Crystal	Symmetry	Functional	Bulk modulus [GPa]
Ti₂CuPdGa₂	P-6m2	PBEsol	148
NaLi₂BiBr₆	R-3	PBEsol	14
Mg₅Pt₃	Cmmm	PET-OMat-S (machine-learned potential)	91
BaSiF₆	R-3m	PBEsol	61
MgSc₂In	Cmcm	HSE06	64
NaZnCl₃	Cmc2₁	PET-MAD-S 1.6+D3(BJ) (machine-learned potential)	19
CuCd₂AlS₄	I-4	PET-OMAD-S (machine-learned potential)	72
Hg₄S₃Te	P-4m2	Stillinger-Weber (force field)	59